Calculated properties

[r²SCAN] Ba2InNbO6 (Fm-3m): K_0 = 157 GPa